Hf3ZrPb8 (Cm)
functional: r2SCAN
average volume per atom: 25.1 Å³/atom

InGa2 (C2/m)
functional: HSE06
average volume per atom: 21.2 Å³/atom

Mg2AlNO2 (Cmc21)
functional: PBEsol
average volume per atom: 11.5 Å³/atom

CaO2 (Cmcm)
functional: r2SCAN
average volume per atom: 14.1 Å³/atom

Cd2HfO4 (C2/m)
functional: r2SCAN+rVV10
average volume per atom: 13.2 Å³/atom

TaRuNiCu (I-4m2)
functional: r2SCAN-L
average volume per atom: 13.6 Å³/atom

CaCuO2 (P4/mmm), +0.75% strain applied along the [110] axis
functional: rMS-RPBEl
average volume per atom: 12.3 Å³/atom

Na2HgSnSe2S2 (C2)
functional: r2SCAN
average volume per atom: 28.7 Å³/atom

PdPtAuCu2 (Cm), at 5 GPa
functional: PET-OMat-S (machine-learned potential)
average volume per atom: 14.2 Å³/atom

TlSe-type In0.5Ga0.5Te (I4/mcm)
functional: PET-MAD-S 1.6 (machine-learned potential)
average volume per atom: 30.8 Å³/atom

RbKGaF5 (Pmmm)
functional: r2SCAN
average volume per atom: 17.8 Å³/atom

ordered PbSe0.25Te0.75 (P4/mmm)
functional: PET-OMAD-S (machine-learned potential)
average volume per atom: 32.3 Å³/atom

CuLa2N2 (I4/mmm)
functional: optB86b-vdW
average volume per atom: 17.2 Å³/atom

LiTi2C (Cm)
functional: GAM
average volume per atom: 14.8 Å³/atom

Hf2PdSb3 (P-4m2)
functional: r2SCAN+SOC
average volume per atom: 22.1 Å³/atom

BaAl4Ge2Si (P4/mmm)
functional: PBEsol
average volume per atom: 21.4 Å³/atom